DFT results

[HSE06] S-decorated O vacancy near the interface of amorphous Al2O3 on amorphous SiO2, 0.6 Å into the a-Al2O3 from interface 1 (remark: one site in one model; a lower structure may be missing; includes a wider rearrangement of the stack; its depth differs with its charge; not checked against measurements): energy required to remove the S atom to a free neutral atom at fixed defect charge +2 = 1.59 eV, sulfur binding energy (positive when bound, relative to the free atom) for E_F at the top of the valence band of amorphous Al2O3 = 1.91 eV
[HSE06] a Si dangling bond (backed by two O and one Si) with added S near the interface of SiO2 on Si(110), 1.4 Å into the amorphous SiO2 from interface 1 (remark: one site in one model; the site was built around H, so may be tight; a lower structure may be missing; the passivant also bonds to other atoms; not checked against measurements): energy required to remove the S atom to a free neutral atom at fixed defect charge +1 = 2.96 eV, energy required to remove the S atom to a free neutral atom at fixed defect charge 0 = 3.18 eV, energy required to remove the S atom to a free neutral atom at fixed defect charge -1 = 4.75 eV, BE relative to gas-phase atomic S (E_F − E_V = 0 in Si, positive = favorable binding) = 2.96 eV, S detachment energy to a free atom (electron chemical potential at Si midgap, positive if bound) = 3.73 eV, E_b vs. free S atom (E_F = E_C of Si, positive if bound) = 4.34 eV